At the rev-vdW-DF2 level, the reaction CH3CH(CH3)NCCH2* → CH3C(CH3)NCCH2* + H* on Si-terminated CoSi2(111) shows a dTS(C-H), breaking bond of 1.64 Å, a rigid-slab imaginary frequency at the first-order saddle point, given as a positive number of 618 1/cm, a total net Bader charge of the adsorbed species in the TS geometry of -1.71 e and a ZPE correction to the forward barrier of -0.18 eV.

According to r²SCAN+rVV10, polar orthorhombic (Pca21) HfO2 with Ce on 6.25% of the cation sites ((001) film at +1% biaxial strain, one quasi-random Hf30Ce2O64 cell) has an effective CN of Ce of 6.7, a mean bond length at Ce sites of 2.270 Å, an effective CN of Hf of 6.7, a mean bond length at Hf sites of 2.141 Å, an effective CN of O of 3.4 and a mean bond length at O sites of 2.146 Å.

At the r²SCAN+SOC + Boltzmann transport with a constant mean free path level, LaPdAs (P63/mmc) (r2SCAN structure) (remark: the same calculation in r2SCAN missed its lab check; the mean Hall coefficient's sign depends on the scattering that is assumed; so anisotropic that a polycrystal's value can lie far from the mean) shows an ordinary Hall effect (OHE) coefficient in a weak a-axis magnetic field at 295 K (negative for electrons) of -13.8 ×10⁻¹⁰ m³/C, a low-field ordinary RH (295 K, H ∥ c) of -14.0 ×10⁻¹⁰ m³/C and a direction-averaged ordinary low-field Hall coefficient RH at 295 K (negative for electrons) of -13.9 ×10⁻¹⁰ m³/C.

According to ωB97M-V//PBE0-D3(BJ), the gas-phase reaction Al(OMe)3 + H2S → Al(OMe)2(SH) + MeOH (remark: not checked against measurements; the saddle lies below the separated products; the reactants first form a complex; the barrier from the reactants' complex may be much higher) has an enthalpy of activation at 298 K (one step, relative to separated reactants) of -17.3 kJ mol⁻¹, a one-step Gibbs free energy barrier at 298 K and 1 bar relative to the separated reactants of 26 kJ mol⁻¹, a one-step Gibbs free energy barrier at 500 K and 1 bar relative to the separated reactants of 57 kJ mol⁻¹ and a one-step Gibbs free energy barrier at 700 K and 1 bar relative to the separated reactants of 87 kJ mol⁻¹.

At the DFT (r2SCAN) level, polar orthorhombic (Pca21) ZrO2 with Ce on 12.5% of the cation sites (cell relaxed to zero stress, single Zr28Ce4O64 SQS, all units switched together via the tetragonal structure) (remark: the same calculation in r2SCAN+rVV10 missed its lab check; real films switch at far lower fields) shows a theoretical intrinsic coercivity from the steepest slope of the polarization-reversal path, forward of 7.1 MV/cm and an intrinsic switching field from the maximum slope of the energy path, backward of 6.5 MV/cm.

According to harmonic transition-state theory on RPBE//rev-vdW-DF2, CH2CCHCCH* + O* → CHCCHCCH* + OH* on Mo(321) has a base-10 logarithm of the per-site forward rate constant in s⁻¹ at 200 °C and unit coverages of 1.8, a base-10 logarithm of the per-site forward rate constant in s⁻¹ at 300 °C and unit coverages of 3.7, a base-10 logarithm of the per-site forward rate constant in s⁻¹ at 400 °C and unit coverages of 5.0 and a log₁₀(k_−1/s⁻¹), reverse step, per site with θ = 1 for each reacting adsorbate, T = 300 °C of 6.2.

According to binary-encounter-Bethe (BEB) theory on Hartree-Fock orbitals with an ωB97M-V threshold, gaseous Se(NHMe)2 (name: bis(methylamido)selenium) (remark: not checked against measurements) has a Maxwellian-averaged ionization rate coefficient at an electron temperature of 2 eV of 5.7e-16 m³/s, a Maxwellian-averaged ionization rate coefficient at an electron temperature of 3 eV of 3.8e-15 m³/s, a Maxwellian-averaged ionization rate coefficient at an electron temperature of 5 eV of 2.1e-14 m³/s and a Maxwellian-averaged ionization rate coefficient at an electron temperature of 10 eV of 1e-13 m³/s.

At the one-shot HSE06 on r²SCAN+rVV10 orbitals and geometries level, a substrate-free HfO2 film 5 cation layers thick, cut parallel to the (111) plane of the non-polar Pbcn crystal (orientation given for a 4.9 × 5.7 × 5.2 Å bulk cell, each surface carrying 2 adsorbed H2O per 48 Å²) (remark: not checked against measurements; sensitive to the arrangement of H) shows a Δ(E_vac − E_VBM) relative to the bare film (bulk VBM, mean of the two faces) of -0.10 eV.

According to r²SCAN+rVV10//rev-vdW-DF2, the bond scission of adsorbed HCHO that gives CH2* and O* on iridium (211) (remark: not checked against measurements) has a surface reaction energy ΔE, each adsorbate in its own cell of -0.74 eV.

At the hybrid DFT (HSE06) level, a Si dangling bond (backed by two Si and one O) with As in place of the Si near the interface of HfO2/SiO2 on Si(001) (0.6 Å inside the Si from interface 1, where its top (001) surface meets SiO2) (remark: one site in one model; one charge is only metastable; this method missed its lab check) shows a (0/-1) charge transition level above the Si VBM of 1.51 eV, a (0/-2) charge transition level above the Si VBM of 1.34 eV and a (-1/-2) charge transition level above the Si VBM of 1.17 eV.

According to DFT (r2SCAN), an Ir interstitial defect in alpha-quartz silica (net spin moment: 1 μB for charge 0, 0 μB for charge -1) (remark: this method missed its lab check) has a (0/1-) charge transition level above the VBM of 4.23 eV and a (0/1-) charge transition level below the CBM of 2.38 eV.

According to LC-ωPBE-D3(BJ)/SMD//B3LYP-D4, the Ge(OH)3-OGe(OH)3 + 2 HF reaction (aqueous, Ge-O cleavage, GeO2 cluster model) (associative route in 1 M pre-associated etchant with 3 extra explicit solvent waters) (remark: this method missed its lab check; in ωB97M-V/SMD it lies below a neighboring minimum, so is no barrier from that side) has a G_rel of the 2nd TS (H transfer, 25 °C, reference: reactants at infinite separation) of 20.5 kJ mol⁻¹.

According to HSE06 on r²SCAN+rVV10 geometries, polar orthorhombic (Pca21) HfO2 with Al on 6.25% of the cation sites, Y on 6.25% of the cation sites and compensating vacancies on 3.12% of the O sites (stress-free, one quasi-random Hf28Al2Y2O62 cell, uniform polarization reversal through the tetragonal structure) (remark: not checked against measurements; the polar phase is strongly distorted; the tetragonal structure is distorted; the reversed state isn't stable) has a kinetic barrier to reach the tetragonal polymorph of 11.3 meV per formula unit.

At the PBE0-D3(BJ)//ωB97X-D3(BJ) level, the CoI2 + O⁻ channel of DEA to gaseous CoOI2 (remark: not checked against measurements; a ground state's spin is unsure; an electronic state is unsure) shows a minimum energy thermochemically required for the reaction at 0 K of 0.51 eV.

At the one-shot HSE06 on r²SCAN+rVV10 orbitals and geometries level, a free-standing (100) film of 6 cation layers cut from rutile (P42/mnm) TiO2 (2×2 cell, with 3 × (O replaced by NH) on each face per 54 Å² cell) (remark: not checked against measurements; sensitive to the arrangement of H) shows a Δ(E_vac − E_VBM) relative to the bare film (bulk VBM, mean of the two faces) of -1.46 eV.

At the r²SCAN+rVV10 level, the reaction SiH2Cl* → SiH2* + Cl* (decomposition of an adsorbed fragment; the group's Cl moves to a surface Si atom that is three or more bonds from its site, and its Si atom bonds to a surface Si atom that is two bonds from its site) at the two atoms of one dimer (Si-SiH2Cl and Si-Cl) on otherwise clean Si(001)-2×1, strained by +1.5% in its plane (2.44 nm² cell) (remark: this method missed its lab check on barriers; a bare dimer is flat rather than buckled in some state; on this stretched face a flat dimer may be lower; the path was followed in a higher electronic state) shows a ΔE‡ (from the start of the path) of 0.86 eV, a reverse activation barrier Ea(rev) of 1.60 eV and an overall energy barrier (largest rise from any state to a later one) of 0.86 eV.

At the scalar-relativistic PBE0 level, the isolated neutral C–Ag diatomic system (most stable electronic state found within the spin-unrestricted approach) (remark: unlike r2SCAN's) shows a number of excess majority-spin electrons at a distance of 1 Å of 1.

According to ωB97M-V/SMD//B3LYP-D4, the breaking of the Si-O bond in a cluster model of SiO2, Si(OH)3-OSiF3, on reaction with F⁻ in the aqueous phase (associative pathway, 3 additional explicit waters, etchant concentration 1 mol/L) (remark: this method missed its lab check) has an E_elec(RC) rel. to isolated reactants of -68.7 kJ mol⁻¹, an electronic energy of the first transition state (Si-F bond formation) relative to the separated reactants of -55.5 kJ mol⁻¹, an electronic energy of the intermediate (IM, adduct) relative to the separated-reactant asymptote of -86.8 kJ mol⁻¹, a ΔE(TS2, Si–O cleavage) relative to separated reactants of -60.7 kJ mol⁻¹ and a product complex (PC) electronic energy relative to infinitely separated reactants of -86.3 kJ mol⁻¹.

According to hybrid DFT (HSE06), B on Ge's site next to interstitial H in zinc-blende SiGe (F-43m) (an ordered alloy, charge -1, spin 1/2, about C3v symmetry, nucleus: Si with 4 Ge at 2.39 to 2.41 Å, 3.71 Å from the atom with the most spin, mean of 3 alike) (remark: this charge is never the stable one; probably depends on the cell's size; the isotropic part lacks core polarization) has a ²⁹Si isotropic hyperfine coupling constant of -34.2 MHz and a ²⁹Si anisotropic HFCC A_aniso (A∥ = A_iso + 2A_aniso) of -1.24 MHz.

According to DFT (r2SCAN), an O atom (bonded to 2 In and 1 Ga; to 2 In, 1 Ga and 1 Zn without the defect; 2.52 Å from the defect) at an O vacancy holding one H (charge -1; as H on metal; the missing O was bonded to 2 Ga and 1 Zn; nearest metals In at 2.0 Å, In at 2.1 Å, In at 2.4 Å, Ga at 2.8 Å and Ga at 3.5 Å) in amorphous InGaZnO4 (remark: such values missed their lab check; a learned potential made the glass; it may ionize in a larger cell; metals trap two of the electrons, and in HSE06 such forms are almost never as stable as charge +1) has a ¹⁷O quadrupolar coupling constant C_Q of 5.49 MHz and a quadrupolar asymmetry parameter ηQ of 0.72.

According to B2GP-PLYP-D3(BJ)//ωB97X-D3(BJ), the gas-phase dissociation InMe2(OCH2CF3) → InMe(OCH2CF3) + CH3 (remark: not checked against measurements) has a ΔE_diss(0 K) of 2.61 eV.

According to r²SCAN ΔSCF on HSE06 geometries, an O atom (bonded to 4 La at 2.23 to 2.72 Å; 1.5 Å into the amorphous La2O3 from the interface) in a stack of amorphous La2O3 on amorphous HfO2 (remark: atoms' shifts narrowly missed their lab check; one small model of the interface) has an O 1s chemical shift from the average binding energy in the bulk-like region of the amorphous La2O3 of 0.10 eV.

According to r²SCAN+rVV10 on rescaled rev-vdW-DF2 geometries, O* on Ni/Si-terminated NiSi(111) (axes b < a < c, 1.3 O atoms/nm², most stable site) (remark: the same calculation in rev-vdW-DF2 missed its lab check on pure metals) has a ΔE_O = E(O*) − E(*) − [E(H2O, gas) − E(H2, gas)] of -1.45 eV.

At the harmonic transition-state theory on r²SCAN+rVV10//rev-vdW-DF2 level, the reaction BO* → B* + O* on Rh(111) (remark: the same calculation in rev-vdW-DF2 missed its lab check on barriers; the slab's lower magnetic state isn't used) shows a base-10 logarithm of the forward reaction rate constant in s⁻¹ at 200 °C of -11.6, a base-10 logarithm of the forward reaction rate constant in s⁻¹ at 300 °C of -7.6, a base-10 logarithm of the forward reaction rate constant in s⁻¹ at 400 °C of -4.8 and a log₁₀(k_−1/s⁻¹), reverse step, per site with θ = 1 for each reacting adsorbate, T = 300 °C of 1.5.

According to a collision-limit estimate on ωB97M-V//PBE0-D3(BJ), the gas-phase reaction WOI4 → WOI3 + I (remark: not checked against measurements; unsure, as CCSD(T) disagrees) has a common logarithm of an upper bound on the high-pressure-limit rate constant in s⁻¹ at 200 °C of 8.3, a common logarithm of an upper bound on the high-pressure-limit rate constant in s⁻¹ at 300 °C of 9.9 and a common logarithm of an upper bound on the high-pressure-limit rate constant in s⁻¹ at 400 °C of 11.1.

According to r²SCAN+rVV10//rev-vdW-DF2, Co(CO)(NO)* → Co(CO)* + NO* on Al/Co-terminated CoAl(110) (remark: the same calculation in rev-vdW-DF2 missed its lab check; the energy of spin polarization is rev-vdW-DF2's; the saddle has no imaginary mode on a rigid slab; may be too high, as its change with spin is borrowed; the slab's lower magnetic state isn't used) has a forward activation barrier from the adsorbed reactant of 0.63 eV.

According to ωB97X-D3(BJ), gaseous InMe2(dmp)⁻ (doublet, rearranged, anion of: (3-dimethylaminopropyl)dimethylindium (DADI)) (remark: the ion is at best metastable) has a smallest In–C separation of 2.230 Å and an In–N interatomic distance of 4.812 Å.

At the DFT (r2SCAN) level, an O atom (bonded to 3 Ga; 3.94 Å from the defect) at an O vacancy holding two H (charge 0; as two H on metals; the missing O was bonded to 1 In and 3 Ga; nearest metals Ga at 2.1 Å, Ga at 2.1 Å, In at 2.3 Å, Ga at 2.8 Å and In at 3.5 Å) in amorphous indium gallium oxide with an atomic In:Ga ratio of 1:5 (remark: not checked against measurements; a learned potential made the glass; with the core hole its sign may differ) shows a ΔEB(O 1s, initial state) with respect to the pristine-film O average of -0.34 eV and a defect-induced initial-state shift in the O 1s binding energy of the same atom of 0.06 eV.

At the HSE06 + Boltzmann transport with a constant mean free path level, Hf3Si2 (P4/mbm) (r2SCAN-relaxed structure) (remark: the same calculation in r2SCAN missed its lab check; a component's sign depends on the scattering that is assumed) shows an ordinary Hall effect (OHE) coefficient in a weak a-axis magnetic field at 295 K (negative for electrons) of -0.223 ×10⁻¹⁰ m³/C, a low-field ordinary RH (295 K, H ∥ c) of 2.02 ×10⁻¹⁰ m³/C and a direction-averaged ordinary low-field Hall coefficient RH at 295 K (negative for electrons) of 0.523 ×10⁻¹⁰ m³/C.

At the transition-state theory on PBEsol with r²SCAN+rVV10's prefactor level, a single Mo adatom on W(110) with Au in a quarter of its top layer (remark: not checked against measurements; the added element's arrangement is assumed; the prefactor is assumed, and may be tenfold off) shows an atomic exchange rate per path, adatom with surface atom, at 25 °C of 0.00013 s⁻¹, an atomic exchange rate per path, adatom with surface atom, at 100 °C of 0.29 s⁻¹, an atomic exchange rate per path, adatom with surface atom, at 250 °C of 1900 s⁻¹ and an atomic exchange rate per path, adatom with surface atom, at 400 °C of 240000 s⁻¹.

At the r²SCAN+rVV10 level, Br/Al(110) with 4.4 Br atoms nm⁻² adsorbed on the originally clean surface (surface unit cell of 0.90 nm²) shows a mean Bader charge per added bromine atom bonded to 2 Al of -0.82 e and a mean Br-Al bond length for added bromine bonded to 2 Al of 2.517 Å.

According to LAK on r²SCAN geometries, an O atom (bonded to 1 In and 2 Ga; to 1 In, 2 Ga and 1 Zn without the defect; 1.84 Å from the defect) at interstitial H (charge +1; as a hydroxyl; nearest metals Zn at 2.2 Å, Ga at 2.5 Å, Ga at 2.8 Å, Zn at 2.8 Å and In at 3.0 Å) in amorphous In-Ga-Zn oxide (In:Ga:Zn = 3:1:2) (remark: such values missed their lab check; a learned potential made the glass) has a ¹⁷O quadrupolar coupling constant C_Q of 4.11 MHz.